| Compound | Space group | System | Functional | Remark | Result |
|---|---|---|---|---|---|
| Sn6Mn6Hf | No. 191 | (10-11) face, top layer 2 Sn, then 3 Mn | r2SCAN meta-GGA | - | direction-averaged surface stress (tensile positive) 1.2 N/m |
| MnBa2S3 | No. 62 | (101) face, top layer Mn, then 2 S | r2SCAN+rVV10 | - | offset of occupied surface levels above the VB edge 0.31 eV; direction-averaged surface stress (tensile positive) 0.6 N/m |
| MgRh6Al5 | Immm | (011) surface, ending in Rh over Al, Rh, Al and Rh | r2SCAN meta-GGA | - | work function 4.18 eV |
| V1.875Ru0.125O5 | Pmmn | random alloy | r2SCAN+rVV10 | - | mean magnitude of m_s(Ru) inside atomic spheres 0.35 μB |
| β-Ga2O3 | - | Si-on-Ga substitution next to a N-on-O substitution | HSE06 hybrid DFT | - | pair binding energy for N(O)^• + Si(Ga)^• → (N(O)–Si(Ga))^•• (positive = bound) -0.76 eV; pair binding energy for N(O)^× + Si(Ga)^• → (N(O)–Si(Ga))^• (positive = bound) -0.10 eV; pair binding energy for N(O)′ + Si(Ga)^• → (N(O)–Si(Ga))^× (positive = bound) 0.47 eV |
| HfRb2F6 | No. 164 | (10-10) face, top layer Rb, then F, from the bulk band edges | HSE06 hybrid DFT | - | IP 9.01 eV |
| RbF·H2O | No. 62 | (100) face, top layer Rb, then F | r2SCAN meta-GGA | - | shift of the outer Rb atoms toward the vacuum, relative to the slab midplane -0.31 Å |
| Nb3LiO8 | No. 14 | (001) face, top layer O, then O, from the bulk band edges | r2SCAN meta-GGA | - | electron affinity 5.39 eV |
| CdSiSb2 | I-42d | Cd on Sb's site, in the growth that favours it most | r2SCAN+rVV10 with HSE06 band edges | - | defect formation energy ΔH_D,q (q = +2, E_F = E_V) 1.74 eV; defect formation energy ΔH_D,q (q = +1, E_F = E_V) 1.25 eV; defect formation energy ΔH_D,q (q = 0, E_F = E_V) 1.60 eV; defect formation energy ΔH_D,q (q = -1, E_F = E_V) 2.01 eV; defect formation energy ΔH_D,q (q = -2, E_F = E_V) 3.08 eV; defect formation energy ΔH_D,q (q = -3, E_F = E_V) 4.67 eV |
| CaMg3C4O12 | No. 155 | - | r2SCAN with HSE06 band edges | only lower bounds | Fermi-level limit for hole doping measured upward from the top of the valence band 0.58 eV; n-type doping limit below the CBM 2.38 eV |
| La2CuGaSe5 | Cmc21 | F on Se's site, site 4a at 0 0.31 0.34 | r2SCAN+rVV10 with HSE06 band edges | - | ZPL energy for hole capture by the -1 charge state 1.11 eV; structural relaxation energy after a defect of charge -1 captures a hole 0.62 eV; average phonon energy ⟨ħω⟩ for hole trapping at a defect of charge -1 16 meV; lower limit of the Huang-Rhys parameter for hole capture at q = -1 39.8; classical energy barrier for hole capture by multiphonon emission at charge -1 0.10 eV; peak photon energy emitted if hole capture by the -1 charge state is radiative 0.49 eV |
| Sn3Pd | No. 64 | (100) face, top layer 2 Sn, then Pd | r2SCAN meta-GGA | - | work function 4.49 eV |